DFT results

alpha-GaN, nearest-neighbor Fe$_\text{Ga}$–Sn$_\text{Ga}$ pair, charge +1, spin 5/2, about Cs symmetry, nucleus: Ga with 4 N at 1.92 to 1.97 Å, 3.23 Å from the atom with the most spin, mean of 2 alike | DD-PBE0 on HSE06 geometries (remark: the isotropic part lacks core polarization) | isotropic ⁶⁹Ga hyperfine coupling a 7.71 MHz | axial ⁶⁹Ga hyperfine coupling b (A∥ = a + 2b) 1.13 MHz
beta-Ga2O3 (C2/m), Li on Ga's site next to N on O's site, charge +1, spin 1, on the Ga site with 4 O at a mean 1.84 Å and the O site with 3 Ga at a mean 1.91 Å, about C1 symmetry, nucleus: Ga with 5 O at 1.92 to 2.04 Å and 1 N at 2.20 Å, 2.2 Å from the atom with the most spin | DD-PBE0 on HSE06 geometries (remark: the isotropic part lacks core polarization) | isotropic ⁶⁹Ga hyperfine coupling a 35.4 MHz | axial ⁶⁹Ga hyperfine coupling b (A∥ = a + 2b) 8.14 MHz